DFT results

the gas-phase reaction AlH3(NMe3) + HF → AlH2F(NMe3) + H2
functional: PBE0-D3(BJ)
remark: not checked against measurements; the reactants first form a complex; the barrier from the reactants' complex may be much higher
enthalpy of activation at 298 K (one step, relative to separated reactants): -9.6 kJ/mol
ΔS^‡ of the elementary step at 298 K and 1 bar, vs. separated reactants: -135 J/(mol K)